DFT results

- ordered Hg$_{0.2}$Cd$_{0.8}$Te (space group I$\bar{4}$), in the HgZn$_{4}$Te$_{5}$ lattice: vdW-DF-cx mean electron mass 0.06 electron masses
- ScZnGaO$_{4}$ (space group R3m): DFT-PBE volume 11.7 Å³ per atom